DFT results

[r2SCAN meta-GGA] RhB8 [P-3m1, no. 164]: average volume per atom = 7.5 A^3/atom